| Formula | Space group | System | Method | Remark | Result |
|---|---|---|---|---|---|
| monoclinic Pb4Cd3S5Te2 | Cm, no. 8 | Cl_{S} center (site 2 of 5), Cl doping level: 10% | HSE06 | - | calculated largest spacing between adjacent energy levels near the Fermi level 1.137 eV; calculated occupied-unoccupied gap 0.000 eV |
| Ti5Si3 | I4/mcm | neutral C interstitial, 32-atom cell, Si-rich | PBEsol | - | ΔEf 0.18 eV |
| Ni3Sn2Sb2 | Cm | (010) surface, 4.0 Å film | HSE06 | doubtful: it includes the strain energy of another functional's geometry | E_surf 0.92 J/m^2 |
| tetragonal Sr3BiS4 | I4/mmm, no. 139 | - | r²SCAN | - | unit-cell edge length a 6.066 Å; c-axis lattice parameter 11.87 Å |
| monoclinic Ag7Cu2 | C2/m, no. 12 | B_{i}⁰ center, 36-atom supercell | HSE06 | - | electronic DOS in a window of about ±0.4 eV centered on the Fermi energy 0.219 states/eV per atom |
| zinc-blende GaP | F-43m | Pd substituting for Ga, 1 in 27 | r²SCAN | doubtful | ΔE_sub 1.84 eV |
| tetragonal Y4Rh3Bi8 | P-4m2, no. 115 | Rh_{Bi}⁰ center (site 3 of 4), 30-atom cell, chemical potentials of the pure elements | r2SCAN+SOC | doubtful: it includes the strain energy of another functional's geometry | ΔEf 1.95 eV |
| MgO | Fm-3m | Ga substituting for Mg, 1 in 16 | PBEsol | doubtful: the moment doesn't fit the electron count, so bands are partly filled on this k-mesh | net spin magnetic moment per cell 0.594 μ_B; maximum spin magnetic moment on a single atom 0.133 μ_B |